Computed values

Compound, Symmetry, Theory, Result
Y5As3, P63/mcm, r2SCAN, average volume per atom 23.9 Å³ per atom
CsTl2Br4, Cmcm, r²SCAN+rVV10, Fermi-level DOS projected onto Tl 6s orbitals (per eV per Tl atom) 0.65; Fermi-level DOS projected onto Tl 6p orbitals (per eV per Tl atom) 0.040; Fermi-level DOS projected onto Br 4p orbitals (per eV per Br atom) 0.53
Li5BiO5, C2/m, r2SCAN, electron effective mass mn* (density of states) 0.59 m_e; conduction-band effective DOS at 300 K 1.1e+19 per cm³; E_CB2 − E_CB1 3.14 eV; hole mass 1.3 m_e; hole density-of-states effective mass 2.4 m_e; valence-band effective DOS at 300 K 9.5e+19 per cm³
Au2Sn3, C2/m, r2SCAN, Fermi-level DOS projected onto Au 5d orbitals (per eV per Au atom) 0.089; Fermi-level DOS projected onto Sn 5s orbitals (per eV per Sn atom) 0.087; Fermi-level DOS projected onto Sn 5p orbitals (per eV per Sn atom) 0.42
GdPt, Pnma, r2SCAN, shear modulus G 32.9 GPa; elastic modulus (E) 89.6 GPa; lateral contraction ratio ν 0.36; density 12.9 g/cm^3; bulk modulus 106 GPa; universal anisotropy index (5G_V/GR + KV/KR − 6) 0.43
Li5MoBr8, Cmmm, r²SCAN+U shifted to the HSE06 gap, "lowest photon energy with direct absorption coefficient α_dir ≥ 1 μm⁻¹ 3.72 eV; computed absorption onset energy minus bandgap 0.00 eV; lowest photon energy with direct absorption coefficient α_dir ≥ 10 μm⁻¹ 4.12 eV; linear absorption coefficient (direct transitions, 589 nm) 0.00 per μm; ideal solar cell efficiency η (thickness L = 0.5 μm, direct absorption) 0.4 %"
Ca3NiPd, P21/m, r2SCAN, mean Bader atomic volume of calcium 16.5 Å^3; mean Bader atomic volume of nickel 28.1 Å^3; mean Bader atomic volume of palladium 47.0 Å^3
TbSb3S6, P21/m, r²SCAN+rVV10, me* 0.59 m_e
Y6Sn2BiTe3, C2/m, r²SCAN+rVV10, plasma frequency 2.99 eV; RMS Fermi velocity 7.06 ×10⁵ m/s; resistivity–mean free path product (ρλ) 39.3 ×10⁻¹⁶ Ω m²; plasma frequency along the direction where it is lowest 2.87 eV; largest intraband plasma frequency 3.08 eV; product of bulk resistivity and mean free path (ρ0λ) along the optimal axis 36.7 ×10⁻¹⁶ Ω m²
V6Mn5Ir, Immm, r2SCAN, elastic modulus c44 95.9 GPa; elastic modulus c55 77.8 GPa; elastic modulus c66 94.8 GPa
BaMg(SO4)2, R-3, r2SCAN, electron effective mass mn* (density of states) 0.50 m_e; conduction-band effective DOS at 300 K 8.9e+18 per cm³; E_CB2 − E_CB1 0.90 eV; hole mass 5.0 m_e; hole density-of-states effective mass 7.8 m_e; valence-band effective DOS at 300 K 5.5e+20 per cm³
C6H4Cl2N2NiO, P2/c, r²SCAN+rVV10, me* 3.10 m_e